monoclinic Fe2GaN [P21], biaxially strained by +3% in the (010) plane | DFT-PBEsol | lattice constant a: 4.492 Å | lattice constant b: 4.514 Å | lattice constant c: 4.521 Å | density: 7.596 g/cm³ | mean distance to the nearest neighbour: 1.932 Å | shortest distance from Ga to its first shell of neighbours: 2.183 Å
monoclinic lanthanum yttrium oxide [C2/m], biaxially strained by -1% in the (001) plane | SevenNet-0 (machine-learned potential) | volume: 15.1 Å³/atom
C15 MgZn2 | rVV10 (remark: without LO-TO splitting) | top optical phonon: 264 cm-1
trigonal C2Na2Pd [P-3m1], biaxially strained by -1% in the (0001) plane | DFT-PBEsol (remark: doubtful) | mean electronic relative permittivity: 7.926 | long-wavelength refractive index (mean over directions): 2.815
tetragonal AsIn3P2 [I-4m2] | PET-OMat-S (machine-learned potential) | volume: 27.5 Å³/atom
HfWV2O8 [Cmmm], no spin | DFT (r2SCAN) (remark: doubtful: it includes the strain energy of another functional's geometry) | energy relative to the ferromagnetic start: 713.2 meV per V atom
In2GaAlS6 [R3] | HSE06@PBE | computed smallest direct gap: 1.676 eV
monoclinic Be2MgO5Zn2 [Cm] | DFT-PBEsol | volume: 9.6 Å³/atom
monoclinic Ge3Si2Sn [Cc], biaxially strained by -1.5% in the (001) plane | DFT (r2SCAN) | mean electron mass: 0.30 m_e
rhombohedral Bi2Mo3Zr3 [R32] | PET-MAD-S 1.6 (machine-learned potential) | elastic constant C44: 77.41 GPa
trigonal Ge5Sn7 [P3m1] | DFT-PBE | elastic constant C13: 18.63 GPa | elastic constant C33: 99.27 GPa | elastic constant C44: 21.34 GPa
tetragonal aluminum tantalate [P-4m2], keeping the ScTaO4 lattice | DFT-PBE | computed smallest direct gap: 2.622 eV